First-principles data

| Formula | Symmetry | System | Functional | Long-wave refractive index by independent particles with spin-orbit coupling | Long-wave birefringence by independent particles with spin-orbit coupling |
|---|---|---|---|---|---|
| ordered In$_{0.25}$Ga$_{0.75}$N | P6$_3$mc | gap: G0W0, wavelength: 589, thickness: 500 | r2SCAN with spin-orbit coupling, by independent particles and with the shift to G0W0's gap, at long wavelengths | 2.30 | 0.020 |